DFT results

crystal & system & functional & minimum S–O interatomic distance in charge state +6 [Å] & S dopant offset from the lattice site at q = +6 [Å] & minimum S–O interatomic distance in charge state +2 [Å] & S dopant offset from the lattice site at q = +2 [Å] & minimum S–Dy interatomic distance in charge state 0 [Å] & S dopant offset from the lattice site at q = 0 [Å] \\
\hline
cubic Dy2O3 & sulfur-for-oxygen substitution & DD-RSH-CAM & 1.50 & 2.39 & 1.67 & 1.37 & 2.49 & 0.41 \\